{"formula": "Sc6GeAs3S2", "sg": "C2/m", "xc": "r2SCAN", "g(E_F) [per eV per atom]": 0.21}
{"formula": "CoPtRuO6", "sg": "P-31c", "xc": "r2SCAN+U", "g(E_F) [per eV per atom]": 0.48}
{"formula": "AgCa2Ba", "sg": "Cmcm", "xc": "r2SCAN", "g(E_F) [per eV per atom]": 0.90}
{"formula": "Hf3AuGa3", "sg": "C2/m", "xc": "r2SCAN", "g(E_F) [per eV per atom]": 0.60}
{"formula": "ordered Hf0.5Zr0.5Au2", "sg": "P4/mmm", "xc": "r2SCAN", "g(E_F) [per eV per atom]": 0.39}
{"formula": "Zn2NiCa8", "sg": "C2/m", "xc": "r2SCAN", "g(E_F) [per eV per atom]": 0.74}
{"formula": "CuRhNi3", "sg": "P2_1/m", "xc": "r2SCAN", "g(E_F) [per eV per atom]": 0.94}
{"formula": "AlCu2Pd4La", "sg": "R-3m", "xc": "r2SCAN", "g(E_F) [per eV per atom]": 0.43}
{"formula": "LaRh2IrAl4", "sg": "R-3m", "xc": "r2SCAN", "g(E_F) [per eV per atom]": 0.35}
{"formula": "In2IrRhLa6", "sg": "R-3", "xc": "r2SCAN", "g(E_F) [per eV per atom]": 0.83}
{"formula": "SnRhNiTi", "sg": "F-43m", "xc": "r2SCAN", "g(E_F) [per eV per atom]": 0.86}
{"formula": "CoMoP", "sg": "P2_1/m", "xc": "r2SCAN", "g(E_F) [per eV per atom]": 0.39}